chlorine-passivated silicon (001) 2×1 surface with one buried Ge atom just under the reaction site, reaction H(g) + Cl* → HCl(g) (abstraction by a radical) at a surface Si atom, 2.36 nm² surface cell
functional: transition-state theory on r2SCAN+rVV10
remark: this method missed its lab check on barriers
log10 of the rate of crossing the barrier in s⁻¹ (from the gas at 1 Torr, per free site, 400 °C): 4.4
log10 of the rate of crossing the barrier in s⁻¹ (from the gas at 1 Torr, per free site, 600 °C): 4.8
log10 of the rate of crossing the barrier in s⁻¹ (from the gas at 1 Torr, per free site, 800 °C): 5.0
log10 of the rate of crossing the barrier in s⁻¹ (from the gas at 1 Torr, per free site, 1000 °C): 5.2

reaction Ir(CH2CHCH2)3(g) + 51/2 H2O2(g) → Ir(s) + 9 CO2(g) + 33 H2O(g)
functional: r2SCAN+rVV10//rev-vdW-DF2
remark: this method missed its lab check, putting depositions too far uphill
electronic reaction energy: -83.48 eV
reaction free energy with each gas at 1 bar (200 °C): -93.96 eV
reaction free energy with each gas at 1 bar (300 °C): -96.04 eV
reaction free energy with each gas at 1 bar (400 °C): -98.06 eV

substrate-free ZrO2 film 5 cation layers thick, cut parallel to the (010) plane of the antipolar Pbca crystal, orientation given in the axes of a 10.1 × 5.3 × 5.1 Å cell, both faces clean
functional: r2SCAN+rVV10
remark: not checked against measurements
mean bond length in cation layer 1 (counted from the surface, mean of both faces): 2.061 Å
mean bond length in cation layer 2 (counted from the surface, mean of both faces): 2.141 Å
mean bond length in cation layer 3 (counted from the surface, mean of both faces): 2.149 Å

bare β-Ga2O3 (010) surface, surface Ga atom (bonded to 4 O; 1.5 Å below the surface's top heavy atom; one of 4 alike)
functional: HSE06 ΔSCF on r2SCAN+rVV10 geometries
remark: its lab check passed, but had no case like this; the surface is metastable, as it has a lower form; its calibration, in a metal, may not carry over
core-level Ga 2p3/2 binding energy (from the vacuum level, calibrated to one measured line): 1122.99 eV

Cu(100), with half a layer of Cl in fourfold hollows (c(2×2)), reaction SiMe3(NMe2) → C5H14NSi* + H* (by C-H scission, on the surface's metal atoms; SiMe3(NMe2) = (dimethylamino)trimethylsilane), 1.01 nm² supercell, gas pressure 10 Pa
functional: transition-state theory on r2SCAN+rVV10
remark: this method missed its lab check on sticking probabilities
Arrhenius activation energy of the reaction from the adsorbed state (250 °C): 1.46 eV
log10 of the prefactor of the reaction from the adsorbed state in s⁻¹ (250 °C): 11.4
log10 of the rate constant of the reaction from the adsorbed state in s⁻¹ (250 °C): -2.7
log10 of the reverse rate constant in s⁻¹ (250 °C): 4.9
log10 of the reaction probability per collision (250 °C): -14.9

α-aluminium oxide [R-3c], N(O)–V(O) complex, charge +2, spin 1/2, about C1 symmetry, nucleus: Al with 4 O at 1.80 to 1.92 Å and 1 N at 1.92 Å, 1.92 Å from the atom with the most spin
functional: HSE06
remark: the isotropic part lacks core polarization
principal ²⁷Al hyperfine value (smallest in size): -17.3 MHz
principal ²⁷Al hyperfine value (middle in size): -20.9 MHz
principal ²⁷Al hyperfine value (largest in size): -21.5 MHz

orthorhombic titanium disilicide [Fddd], Pd(Si)
functional: r²SCAN
remark: not checked against measurements
solution energy (against bulk Pd and bulk Si): 1.15 eV

bare Co(0001) surface, tricarbonyl(trimethylenemethane)ruthenium adsorbed on a full inhibitor layer of butanethiol (bound by BuSH → C4H9S* + ½ H2; 6.1 per nm²), 1.47 nm² supercell, gas pressure 10 Pa
functional: transition-state theory on rev-vdW-DF2//r2SCAN+rVV10
remark: not checked against measurements; with estimated vibrations
log10 of the equilibrium fractional coverage by the intact molecule, ignoring reactions (250 °C): -12.3

reaction AlH(N(CH3)2)2* → AlH(N(CH3)2)* + N(CH3)2* on Al/Co-terminated CoAl(110)
functional: RPBE//rev-vdW-DF2
remark: this method puts whole depositions too far uphill
reaction energy (each species adsorbed separately): 0.06 eV

SiCl2F2* -> SiClF2* + Cl* on IrSi(011) with Si termination, in the b < a < c setting
functional: harmonic transition-state theory on RPBE//rev-vdW-DF2
log10 of the backward rate constant in s⁻¹ (300 °C, per site at unit coverages): -7.6
log10 of the reaction probability per collision from the gas (300 °C): -14.8

wurtzite Al0.67Sc0.33N with Ga on 16.7% of the cation sites, (0001) film at 0% biaxial strain, one quasi-random Al24Sc16Ga8N48 cell, single domain
functional: r2SCAN+rVV10
remark: this method missed its lab check
piezoelectric constant d33,f of a clamped film (along its normal): 10.79 pm/V

amorphous In-Ga-Zn oxide (In:Ga:Zn = 1:3:6), Zn atom (bonded to 3 O; 3.53 Å from the defect) at interstitial H (charge -1; as H on metal; nearest metals Zn at 1.7 Å, Zn at 1.7 Å, Zn at 2.9 Å, Ga at 3.0 Å and Zn at 3.3 Å)
functional: r²SCAN
remark: not checked against measurements; a learned potential made the glass; usually not the lowest form at this charge; includes a lasting rearrangement of the glass; without the cell's charged background, about 0.2 eV higher per unit of positive charge; with the core hole its sign may differ
initial-state Zn 1s binding-energy shift (relative to its element's mean in the defect-free film): 0.66 eV
initial-state Zn 1s binding-energy shift (relative to the same atom without the defect): -0.06 eV

pristine W(110), surface W atom (bonded to 10 W, and to Si and Cl of the adsorbate; 0.1 Å above the adsorbate-free surface's top heavy atom; one of 2 alike) beside reacted SiCl4 (split into ClSi (on W) and 3 × Cl (on W)), adsorption density 0.88 nm⁻²
functional: r2SCAN+rVV10
remark: other products may be lower
shortest bond length W-W: 2.68 Å
longest bond length W-W: 3.33 Å
bond length W-Si (to the adsorbate): 2.42 Å
bond length W-Cl (to the adsorbate): 2.62 Å

aqueous-phase B–O cleavage of the borosilicate glass model B(OH)2–OSi(OH)3 by the H3PO4/H3O⁺ combination, associative mechanism, 3 additional explicit waters, preformed etchant complex at 1 mol/L
functional: LC-ωPBE-D3(BJ)/SMD//B3LYP-D4
remark: this method missed its lab check
Gibbs energy barrier at 25 °C (largest rise from the reactants or any minimum reached first): 51.8 kJ/mol
log10 of the Eyring rate per bond in s⁻¹ (25 °C, 1 mol/L of preassociated etchant): 3.7

amorphous In-Ga-Zn-O (In:Ga:Zn = 1:1:2), O atom (bonded to 1 In, 1 Ga and 1 Zn; 3.56 Å from the defect) at an O vacancy holding one H (charge -1; as H on metal; the missing O was bonded to 2 Ga and 1 Zn; nearest metals In at 1.8 Å, Zn at 2.1 Å, Ga at 2.7 Å, In at 3.0 Å and Ga at 3.1 Å)
functional: r²SCAN
remark: not checked against measurements; a learned potential made the glass; it may ionize in a larger cell; metals trap two of the electrons, and in HSE06 such forms are almost never as stable as charge +1; without the cell's charged background, about 0.2 eV higher per unit of positive charge; with the core hole its sign may differ
initial-state O 1s binding-energy shift (relative to its element's mean in the defect-free film): -0.38 eV
initial-state O 1s binding-energy shift (relative to the same atom without the defect): 0.07 eV

a single Cu adatom on Si(111), with one H on each top Si atom
functional: r2SCAN+rVV10
remark: this method missed its lab check on metal adatoms; the adatom is metastable, as it's lower once it enters or rearranges the surface
adsorption energy from the free atom (negative if bound): -1.506 eV